Computed values

Task: estimate the r2SCAN result for orthorhombic CsSc$_4$Ir$_{12}$Zn$_2$Sn$_2$ (Cmmm).
Answer: atomic volume 18.3 Å^3/atom

Q: What does r2SCAN give for the (12$\bar{3}$2) face of rhombohedral Cu$_7$InAl$_6$O$_{14}$ (R$\bar{3}$)?
A: The surface energy is 0.96 J m⁻².